Simulation summary

1. monoclinic HfO2 (space group P2_1/c), Si_{Hf}–Si_{Hf}, charge +1, spin 1/2, about C1 symmetry, nucleus: O with 3 Hf at 2.02 to 2.17 Å, 4.8 Å from the atom with the most spin: HSE06 ¹⁷O hyperfine coupling (A_xx + A_yy + A_zz)/3 -4.11 MHz, uniaxial hyperfine constant b of the oxygen-17 nucleus (A∥ = a + 2b) -3.54 MHz, site spin magnetisation (Voronoi-cell integration) 0.020 electrons, spin-up minus spin-down s occupation in the atom's PAW sphere 0.001 electrons, p-orbital spin population in the atom's PAW sphere 0.017 electrons